First-principles data

According to binary-encounter-Bethe (BEB) theory on Hartree-Fock orbitals with an ωB97M-V threshold, gaseous GeCl2(OtBu) (name: (tert-butoxo)dichlorogermanium) (remark: not checked against measurements) has an electron-impact ionization rate coefficient (Maxwellian electrons, kT = 2 eV) of 3.1e-16 m³/s, an electron-impact ionization rate coefficient (Maxwellian electrons, kT = 3 eV) of 2.9e-15 m³/s, an electron-impact ionization rate coefficient (Maxwellian electrons, kT = 5 eV) of 2.2e-14 m³/s and an electron-impact ionization rate coefficient (Maxwellian electrons, kT = 10 eV) of 1.3e-13 m³/s.
According to DFT-PBEsol, a C-for-Si substitution in yttrium monosilicide (space group Cmcm) (remark: not checked against measurements) has a formation energy relative to that of C's most stable site (extreme Y-rich limit, where a native defect costs no energy) of 0.00 eV, a formation energy relative to that of C's most stable site (extreme Si-rich limit, where a native defect costs no energy) of 2.60 eV and a formation energy relative to that of C's most stable site (chemical potentials midway between their two extremes) of 0.81 eV.
At the r2SCAN ΔSCF on r2SCAN+rVV10 geometries level, a surface Mo atom (bonded to 10 Mo, and to Cl and Hf of the adsorbate; level with the adsorbate-free surface's top heavy atom; one of 2 alike) beside intact adsorbed HfCp2Cl2 on adsorbate-free Mo(110) (adsorbed at a surface density of 0.89 × 10¹⁴ per cm²) (remark: its lab check passed, but had no case like this; at best metastable, as a reacted form is lower) shows a core-level Mo 3d5/2 binding energy (from the Fermi level, calibrated to one measured line) of 227.77 eV, a core-level Mo 3d5/2 binding-energy shift (relative to the substrate's own line) of -0.13 eV, an initial-state part of the Mo 3d5/2 shift (relative to the substrate's own line) of -0.06 eV and a final-state (screening) part of the Mo 3d5/2 shift (relative to the substrate's own line) of -0.07 eV.
According to rev-vdW-DF2//r2SCAN+rVV10, a hydroxylated β-Ga2O3(010) slab with terminal and bridging OH densities of 5.8 and 5.8 nm⁻², respectively, plus 5.8 adsorbed HCl per nm² (1.37 nm² supercell) (remark: a rebuilt layer, which a real surface needn't reach) has a shift of the vacuum level from the unmodified surface (against the potential deep in the slab) of 0.28 eV.